First-principles data

WMo$_{3}$O$_{12}$ in P4, tetragonal was studied in MACE-MPA-0 (machine-learned potential), where its largest normal-mode wavenumber at the simulation cell's Brillouin-zone center equals 1007 cm-1.